Calculated properties

Calculations on the reaction O-Sb(OEt)2* + Te(SiMe3)2 → O-Sb(OEt)(Te(SiMe3))* + SiMe3(OEt) (ligand swap with a co-reactant; following O-H* + Sb(OEt)3 → O-Sb(OEt)2* + EtOH; the grafted Sb is bonded to one O of the surface) on low-cristobalite SiO2(101) with 4.9 single silanol groups per square nanometre (periodic surface cell, 1.63 nm²) with r2SCAN+rVV10 yield a transition-state Bader charge of the reacting Sb atom of 1.87 e, a transition-state Bader charge of the reacting O atom of -1.30 e, a transition-state Bader charge of the reacting Te atom of -0.78 e and a transition-state Bader charge of the reacting Si atom of 2.71 e.
With rev-vdW-DF2, we obtain for an ordered monolayer of the sulfonic acid C18H38O3S (R-SO3H → RSO3* + H*, R = octadecyl, H* on a surface anion) on clean AlN(10-10) (3.24 molecules/nm², 1 per cell) (remark: this kind of calculation missed its lab check; such changes were mostly too negative) a ΔΦ (vacuum level shift, no band bending) of -0.74 eV.
With r2SCAN, we obtain for Mo replacing Si at the (113) twin boundary of C54-type TiSi2 (2.79 at./nm² of solute, a < b < c) a d_min(Mo-Si) of 2.67 Å, a d_min(Mo-Ti) of 2.68 Å, a Bader charge of the Mo solute of 0.06 e and an expansion normal to the boundary relative to the clean boundary of 0.11 Å.
With PBEsol on r2SCAN+rVV10 geometries, we obtain for the (100)-oriented 180° domain wall in tetragonal Pb0.667Ca0.333TiO3 (one random 180-site configuration) (remark: not checked against measurements; the walls aren't all flat) a domain wall formation energy per unit area of 170 mJ/m² and an average activation energy per unit wall area for moving a flat domain wall by one step of 153 mJ/m².
With r2SCAN ΔSCF on HSE06 geometries, we obtain for an N atom (bonded to 4 Ga at 1.89 to 2.04 Å; 1.9 Å from the defect's centre; 1.5 Å into the GaN from the interface at the Ga face (0001) of GaN) at a Ga dangling bond (backed by three N) (charge +1; 1.2 Å into the GaN from the interface at the Ga face (0001) of GaN) in a stack of Al2SiO5-on-GaN heterostructure with (0001) substrate orientation (remark: atoms' shifts narrowly missed their lab check; one small model of the interface) a N 1s CLS vs. the mean BE in the defect-free GaN interior of 1.02 eV.
Calculations on a free-standing Hf0.5Zr0.5O2 slab (parent phase: monoclinic P21/c, orientation: (111), cation layers: 6) (Hf/Zr alternate-plane ordering, clean, 2 Y-for-Hf substitution and 1 V_O per 49 Å² surface unit cell, dopants in the surface cation plane) with LDA on r2SCAN+rVV10 geometries (remark: not checked against measurements) yield a solution energy E_sol with respect to C-type Y2O3 and monoclinic HfO2 of -0.266 eV per Y and a ΔE_vac(doped) − ΔE_vac(undoped) with ΔE_vac taken as dopant-side face minus far face of -0.33 eV.
Calculations on As-site Si in luzonite-type AlGa3As4 (ordered alloy) with r2SCAN yield a N_unpaired (q = 0) of 1, a N_unpaired (q = -1) of 0.0 and a m_loc(Si), q = 0, PAW-sphere projection of 0.10 Bohr magnetons.
With r2SCAN+rVV10, we obtain for Hf0.5Zr0.5O2:(Ga,P) in the polar Pca2₁ phase, on 3.12% and 3.12% of cation sites respectively (0 GPa, Hf15Zr15GaPO64 quasirandom supercell, single configuration) an ECN of Ga of 5.0, a mean bond length around Ga of 1.993 Å, an ECN of Hf of 6.5, a mean bond length around Hf of 2.119 Å, an ECN of Zr of 6.5 and a mean bond length around Zr of 2.138 Å.
Calculations on the band of the C-C stretch of CH3 bonded to C (mixed with the rock of CH2 bonded to C and Ru; the higher in wavenumber of 2 such; one mode per cell) at the reacting site after the step Ru(dmbd)(CO)3 → Ru(dmbd)(CO)2* + CO* (dmbd = 2,3-dimethylbutadiene) on bare molybdenum (110) substrate (supercell cross-section 1.1 nm²) with PBEsol (remark: not checked against measurements; the product may have lower forms) yield an IR band intensity per simulation cell (electric field along the surface normal) of 0.0 km/mol.
With r2SCAN molecular dynamics, we obtain for one impact of a neutral 25 eV Kr atom on Si0.5Ge0.5(100)-(2×1), with one Cl on each dimer atom (incident along the normal, aimed at a point 0.1 Å from the highest Si atom, on a line that passes 0.64 Å from Cl 1.9 Å above the top and 0.10 Å from Si at the top, slab at 0 K, depths below the host's highest atom, negative above it) (remark: one trajectory, not a mean) a distance between the projectile and the closest atom at time 1.3 fs of 3.81 Å, a distance between the projectile and the closest atom at time 9.8 fs of 3.17 Å, a distance between the projectile and the closest atom at time 18.5 fs of 2.55 Å, a distance between the projectile and the closest atom at time 27.5 fs of 2.03 Å, a distance between the projectile and the closest atom at time 33.7 fs of 1.90 Å and a distance between the projectile and the closest atom at time 40.4 fs of 2.06 Å.
With rev-vdW-DF2, we obtain for SiHCl3 adsorbed on Ni-terminated δ-Ni2Si(100) (axes b < a < c) precovered with 2.9 PF3 per nm² (cell cross-section 1.05 nm^2) (remark: the layer rearranges into a higher form than its reference, and a lower one may exist; an adsorbed state may be short-lived; it may split as it lands) a net QTAIM charge on the adsorbate of -0.07 e, a change in work function due to adsorption of 0.16 eV and a maximum harmonic vibrational wavenumber of the adsorbate of 1857 cm-1.
With r2SCAN, we obtain for polar o-ZrO2 with 6.25% of the cations replaced by Mg and 3.12% of the O sites left vacant as compensation ((111) layer under equibiaxial strain of 0%, one Zr30Mg2O62 special quasi-random cell, domain-wall-free polarization reversal through the tetragonal phase) (remark: the same calculation in r2SCAN+rVV10 missed its lab check; the tetragonal structure is distorted; real films switch at far lower fields) a forward intrinsic coercive field (maximum-slope estimate from the switching path) of 6.1 MV/cm and an intrinsic coercive field from the maximum slope of the switching path, backward of 5.3 MV/cm.
Calculations on an ordered monolayer of the sulfonic acid C4H10O3S (R-SO3H → RSO3* + H*, R = butyl, H* on a surface anion) on bare tetragonal SrTiO3(001), SrO-ended (2.2 molecules/nm², 2 per cell) with rev-vdW-DF2 (remark: this kind of calculation missed its lab check; such changes were mostly too negative) yield a ΔΦ (vacuum level shift, no band bending) of 1.16 eV.
With LAK on r2SCAN geometries, we obtain for an O atom (of a hydroxyl; neighbours In at 2.23 Å (which has 6 O), In at 2.26 Å (6 O), In at 2.48 Å (6 O); H at 0.977 Å; 0.98 Å from the defect) at interstitial H (charge -1; as a hydroxyl; nearest metals In at 2.4 Å, In at 2.7 Å, In at 2.8 Å, Ga at 2.9 Å and In at 3.4 Å) in amorphous In-Ga-Zn oxide (In:Ga:Zn = 10:1:1) (remark: such values missed their lab check; a learned potential made the glass; the structure isn't a minimum in HSE06; it may ionize in a larger cell; metals trap two of the electrons, and in HSE06 such forms are almost never as stable as charge +1; includes a lasting rearrangement of the glass) a ¹⁷O C_Q of -5.24 MHz and a quadrupolar asymmetry parameter ηQ of 0.61.
With LAK on r2SCAN geometries, we obtain for a Zn atom (bonded to 5 O at 1.94 to 2.16 Å) in a-InZnO (In:Zn = 2:1) (defect-free, melt-quenched sample 3) (remark: such values missed their lab check; a learned potential made the glass) an electric quadrupole interaction constant C_Q(⁶⁷Zn) of -18.1 MHz.
With CCSD(T)//ωB97X-D3(BJ), we obtain for the vapor-phase reaction of SiH(CH3)3 with SiH3N(CH3)2 to form SiH(CH3)2(N(CH3)2) and SiH3CH3 (remark: not checked against measurements) an enthalpy barrier at 298 K with respect to the free reactants on the singlet potential energy surface of 186.7 kJ mol⁻¹.
Calculations on a recoiling Ga atom in GaInAs2 (near-[111] kick (about 3° off) in CuAu-ordered zinc blende, 144-atom cell, T = 0 K, struck atom bonded to 4 As, 5° from the nearest bond, line passing 0.2 Å from the As atom 2.5 Å ahead) with r2SCAN molecular dynamics (remark: not checked against measurements; from the kinematics of one head-on collision with a free atom) yield a minimum incident H ion energy to transfer the threshold displacement energy (any surviving defect) of 222 eV, a minimum incident He ion energy to transfer the threshold displacement energy (any surviving defect) of 60.9 eV, a minimum incident B ion energy to transfer the threshold displacement energy (any surviving defect) of 26.9 eV, a minimum incident F ion energy to transfer the threshold displacement energy (any surviving defect) of 18.6 eV, a minimum incident Ar ion energy to transfer the threshold displacement energy (any surviving defect) of 13.5 eV and a minimum incident As ion energy to transfer the threshold displacement energy (any surviving defect) of 12.5 eV.
With r2SCAN on HSE06 geometries, we obtain for Ga on Zr's site next to Si on Zr's site in monoclinic ZrO2 (space group P21/c) (charge 0, spin 1/2, about C1 symmetry, nucleus: O with 1 Si at 1.66 Å and 2 Zr at 2.22 to 2.80 Å, 2.13 Å from the atom with the most spin) (remark: a lower, rearranged state exists) an e²qQ/h for ¹⁷O of 5.65 MHz and a net spin within the atom's Voronoi cell of 0.376 electrons.
Calculations on gaseous Ir(iPr-amd) (name: (N,N'-diisopropylacetamidinato)iridium) with binary-encounter-Bethe (BEB) theory on G0W0 levels//ωB97X-D3(BJ) (remark: not checked against measurements) yield a maximum total electron ionization cross section σ_max of 39.1 Å² and an electron energy at the ionization cross section maximum of 68 eV.
With transition-state theory on r2SCAN+rVV10, we obtain for a single Ni adatom at a close-packed step of Ag(100) (remark: this method missed its lab check on barriers; the adatom is metastable, as it's lower once it enters or rearranges the surface; functionals disagree on its spin) a ledge-diffusion hop rate per path along the step bottom at 25 °C of 94000 s⁻¹, a ledge-diffusion hop rate per path along the step bottom at 100 °C of 3.2e+06 s⁻¹, a ledge-diffusion hop rate per path along the step bottom at 250 °C of 1.9e+08 s⁻¹ and a ledge-diffusion hop rate per path along the step bottom at 400 °C of 1.7e+09 s⁻¹.
Calculations on migration of chlorine in the plane of the coincidence interface between Ir(111) and the N-terminated (111) face of TiN (commensurate 16:13 interface supercell, rotated 13.9°, TiN strained 0.8%/0.8%) with r2SCAN (remark: this method missed its lab check; an idealized interface) yield a relative energy of substitutional Cl, referenced to the most stable Cl state there of 0.00 eV, an energy of the Cl–vacancy complex on Ir sites above the most stable Cl configuration there of 0.90 eV and a ΔE of the Cl interstitial or interstitialcy vs. the most stable Cl configuration there of 0.84 eV.
With HSE06 ΔSCF on r2SCAN+rVV10 geometries, we obtain for a C atom (in C2H5; bonded to 2 H and C, and to Ge of the surface; one of 2 alike) of the adsorbed product of the step ZnEt* → Zn* + Et* (earlier: ZnEt2 dissociates at its bond to Et) on clean Ge(100)-p(2×2) with buckled dimers (adsorbed at a surface density of 0.78 × 10¹⁴ per cm²) (remark: its lab check passed, but had no case like this; the product may have lower forms) an EB(C 1s) (adsorbate-free surface E_vac = 0, calibrated to one experimental line) of 288.72 eV.
Calculations on B on Ga's site next to a vacancy of Ga in zinc-blende GaAs (space group F-43m) (charge -2, spin 1/2, about Cs symmetry) with HSE06 yield a total arsenic spin population of 0.88 electrons, a total boron spin population of 0.01 electrons and a total gallium spin population of 0.11 electrons.
With r2SCAN, we obtain for an O atom (bonded to 2 In and 2 Ga; 2.78 Å from the defect) at an O vacancy holding two H (charge 0; as two H on metals; the missing O was bonded to 2 In and 1 Ga; nearest metals Ga at 2.0 Å, In at 2.0 Å, In at 2.2 Å, Ga at 3.2 Å and Ga at 3.4 Å) in amorphous mixed oxide of indium, gallium and zinc in the atomic proportions 3:2:1 (remark: not checked against measurements; a learned potential made the glass; with the core hole its sign may differ) an initial-state O 1s core-level binding energy shift relative to the O average in the defect-free film of 0.07 eV and an initial-state O 1s core-level shift (CLS) from the same atom's binding energy in the pristine structure of -0.05 eV.